formula	space group	case	measured	method	result
ZrMnGeN<sub>3</sub>	P1, No. 1	-	-	DFT (r2SCAN)	mean atomic volume 12.0 Å³ per atom
AuPd<sub>2</sub>Fe	I4/mmm, No. 139	(111) surface plane	-	DFT (r2SCAN)	surface energy 1.63 J m⁻²
Pd<sub>3</sub>Te<sub>4</sub>	P-3m1, No. 164	-	-	r2SCAN+rVV10	mean atomic volume 22.6 Å³ per atom
CrMn<sub>3</sub>NaSe<sub>5</sub>	Ama2, No. 40	-	-	DFT (r2SCAN)	calculated E<sub>gap</sub> 0.74 eV
TlCo<sub>2</sub>Lu	Pmma, No. 51	-	-	DFT-PBEsol	crystallographic density D<sub>x</sub> 12.13 g/cc; N(E<sub>F</sub>) 1.29 per eV per atom
CsK<sub>4</sub>BaMg<sub>8</sub>Ga<sub>8</sub>(NO)F<sub>48</sub>·2H<sub>2</sub>O	P1, No. 1	start: HSE06	-	GW (G₀W₀@HSE06)	calculated E<sub>gap</sub> 6.82 eV
PdMn<sub>3</sub>	P-4m2, No. 115	(101) surface plane	-	DFT (r2SCAN)	surface energy 1.71 J m⁻²
SrO	P63/mmc	-	SrO (Fm-3m): band gap 5.77 eV	DD-r2SCANH with spin-orbit coupling	calculated E<sub>gap</sub> 5.42 eV
Bi<sub>2</sub>LaNa<sub>3</sub>Se<sub>6</sub>	C2/m, No. 12	light: 520, lifetime: 1, gap: HSE06, bands: semilocal	-	AMSET (on r2SCAN's bands)	μ<sub>e</sub> in the photovoltaic cell 4.8 cm²/Vs; μ<sub>p</sub> in the cell 13.1 cm²/Vs
RhIr2S4	Fd-3m	-	-	DFT (r2SCAN)	calculated E<sub>gap</sub> 0.00 eV
PmP<sub>2</sub>O<sub>6</sub>Br	P-1, No. 2	-	-	r2SCAN+rVV10	formation enthalpy -2.63 eV atom⁻¹
Na2Ba2GaGe2	C2/m	-	-	DFT (r2SCAN)	formation enthalpy -0.44 eV atom⁻¹